PBE run on ordered In0.5Al0.5Sb [R3m] finished: mass density = 4.822 g cm⁻³, mean NN distance = 2.737 Å, a-axis lattice constant = 4.542 Å, c-axis lattice parameter = 22.28 Å, avg. NN distance at the In site (4 neighbors) = 2.834 Å